Crystal, Symmetry, Case, Method, Result, experiment
Hf3Ta2Ir3, P4mm, -, r²SCAN, volume per atom 17.6 Å3/atom, -
YPt2In, P63/mmc, -, HSE, volume per atom 20.2 Å3/atom, -
Fe2OCl4, Cmc21, -, PBE+U, volume per atom 29.1 Å3/atom, -
EuB2, P6/mmm, -, r²SCAN, formation energy -0.20 eV atom⁻¹, -
RbBe2F5, R3, -, r²SCAN, net spin moment 0.00 μB per atom, -
EuIr2Ge2, I4/mmm, -, r²SCAN, calculated density 12.34 g/cc; formation energy ΔEcp relative to the most competing phases -107 meV per atom; cohesive energy 5.62 eV atom⁻¹; electronic DOS g(EF) 0.47 per eV per atom, -
KClO4, P6222, spin-unpolarized, r²SCAN, calculated density 1.93 g/cc; cohesive energy 2.96 eV atom⁻¹, "KClO4 (rhombic, Pnma): density 2.52 g/cm³ (283 K)"
Cs2NaAcI6, R-3, -, r2SCAN+rVV10, formation energy -1.73 eV atom⁻¹, -